Calculated properties

Crystal	System	Method	Remark	Areal resistance [fΩ m²]	⟨R⟩, average electron reflection probability [%]	Landauer–Büttiker conductance per unit area [×10¹⁵ S/m²]
bcc molybdenum (001) junction containing 6.7 nitrogen atoms per square nanometre at the interface	stack given from the bottom upwards, close-packed rows aligned	LAK + Landauer transport	the same calculation in r2SCAN missed its lab check on sharp joins of pure metals; an idealized interface	1.36	62.2	0.4563
(42-61) twin GB in TaN (WC prototype)	-	LAK + Landauer transport	the same calculation in r2SCAN missed its lab check on pure metals' clean boundaries; sensitive to the cell, as the crystal has few channels	165	82.5	0.005007